Simulation summary

At the r²SCAN level, YScInN3 [C2/m] (at 8 GPa) shows a computed band gap of 1.50 eV. According to LAK, rhombohedral WTiC2 [R-3m, No. 166] has a volume of 10.4 Å³/atom. According to rSCAN, SiGe [Pmma] (-2% biaxial strain in the (100) plane) has a volume of 20.8 Å³/atom. At the PET-MAD-S 1.6 (machine-learned potential) level, WMoN2 [P3m1] (+1.5% biaxial strain in the (0001) plane) shows a volume of 10.3 Å³/atom. At the r²SCAN level, RuB2 [Pmmn] (-2.4% uniaxial strain along [100]) shows a density of states within about 0.2 eV of the Fermi level of 0.177 states/eV per atom, an energy relative to the unstrained cell of 6.747 meV/atom and a uniaxial stress, positive in tension of -10.51 GPa. According to RPBE, a two-dimensional (2D) nanosheet of CuSnO2 (biaxial strain ε∥ = +2.4%) (remark: doubtful) has a work function of 5.16 eV. At the vdW-DF-cx level, TiTaVSi6 [P2] (+2% uniaxial strain along [010]) shows a density of states within about 0.2 eV of the Fermi level of 0.311 states/eV per atom. At the MACE-MPA-0 (machine-learned potential) level, tetragonal Sr3ZrMoO7 [I4mm, No. 107] shows a volume of 14.9 Å³/atom. According to PET-OMAD-S (machine-learned potential), trigonal Cd5ZnS5Se [P3m1, No. 156] has a bulk modulus of 60 GPa. At the PBE+D3(BJ) level, AlAsS2Se2 [P-4] (+1% uniaxial strain along [110]) shows a lattice constant c of 8.385 Å, a density of 3.446 g/cm³, a mean distance to the nearest neighbour of 2.288 Å, a shortest distance from Al to its first shell of neighbours of 2.277 Å, a longest distance from Al to its first shell of neighbours of 2.417 Å and a mean transverse strain of -0.440 %. According to PBE, monoclinic Ta5NbN6 [Cm, No. 8] ([010] axis strained by -3%, remaining dimensions unchanged) (remark: doubtful) has a density of states within about 0.4 eV of the Fermi level of 0.109 states/eV per atom. According to EAM (force field), cubic FePtNi6 [Fm-3m, No. 225] (biaxially strained by -1% in the (111) plane) has a volume of 10.9 Å³/atom.